Ra2ScSbO6 in Fm-3m; r²SCAN; calculated widest DOS gap near the Fermi level E$_{F}$ 3.893 eV; calculated HOMO-LUMO gap 3.893 eV
Ga3AlAs4 in Cm, Se substituting for As (site 1 of 4), 12.5% Se; r²SCAN; calculated widest DOS gap near the Fermi level E$_{F}$ 0.986 eV; calculated HOMO-LUMO gap 0.000 eV; vs experiment: Ga0.75Al0.25As (alloy, F-43m): band gap 1.81 eV (film, 300 K, direct, reflectivity)
ScRhTe in F$\bar{4}$3m, palladium dopant on a rhodium site, 1 out of 8; r2SCAN+rVV10; calculated widest DOS gap near the Fermi level E$_{F}$ 0.796 eV; calculated HOMO-LUMO gap 0.000 eV
Ba$_{2}$ZnNAs in P2$_{1}$/m, aluminum dopant on a zinc site, 1 out of 8; HSE03; calculated widest DOS gap near the Fermi level E$_{F}$ 0.938 eV; largest single-site spin moment (m$_{max}$) 0.017 μB
Al$_{6}$C$_{3}$N$_{2}$ in R$\bar{3}$m, indium dopant on an aluminum site (next to 1 N), 4.17% In-doped; HISS; calculated widest DOS gap near the Fermi level E$_{F}$ 0.975 eV; calculated HOMO-LUMO gap 0.975 eV
Sb$_{2}$Se$_{2}$Te in R3m, copper dopant on an antimony site (next to 3 Se and 3 Te), 1 out of 14; HSE; calculated widest DOS gap near the Fermi level E$_{F}$ 0.538 eV; calculated HOMO-LUMO gap 0.000 eV
BeCd3Se4 in P-43m, Ga substituting for Cd, 1 in 12; vdW-DF3-opt1; calculated widest DOS gap near the Fermi level E$_{F}$ 0.863 eV; calculated HOMO-LUMO gap 0.000 eV
zinc-blende InP in F-43m, neutral O interstitial, 32-atom cell; GW (G0W0 from r2SCAN); calculated widest DOS gap near the Fermi level E$_{F}$ 1.135 eV; calculated HOMO-LUMO gap 1.135 eV; vs experiment: undoped InP (F-43m): band gap 1.35 eV (300 K)